formula & space group & case & theory & remark & ΔE_sub [eV] \\
\hline
As2 Ge1 Te4 & R-3m, No. 166 & Re-on-Te substitution (3-fold site), 1-in-16 replacement & HSE06 & doubtful: it includes the strain energy of another functional's geometry & 1.5 \\
Ag1 S2 Y1 & P2/m, No. 10 & Hg-on-Ag substitution, 1-in-8 replacement & PBEsol & - & 0.8 \\
Mg2Pd3Sn3 & P63/mcm & Cd substituting for Mg, 1 in 8 & r2SCAN & - & 0.6 \\
As1 Ga2 Sb1 & Pmn2_1, No. 31 & Al-on-Ga substitution (site 3 of 4), 1-in-16 replacement & PBEsol & - & -0.1 \\
Ge3 Mo2 Si5 V2 & Amm2, No. 38 & Mn-on-vanadium substitution (next to 3 Ge and 7 Si), 1-in-6 replacement & LDA & doubtful: it includes the strain energy of another functional's geometry & 0.5 \\
Al4 In1 P5 & I-4m2, No. 119 & Cd-on-In substitution, 1-in-5 replacement & HSE06 & - & 1.5 \\
Föppl-structure dilithium peroxide & - & Re-on-Li substitution (site 1 of 2), 1-in-16 replacement & HSE06 & doubtful: two programs disagree under PBEsol & -3.1 \\
Bi2 I2 S1 Te1 & - & Br-on-I substitution (site 2 of 2) in a sheet, 1-in-12 replacement & PET-OMat-S (machine-learned potential) & - & -0.4 \\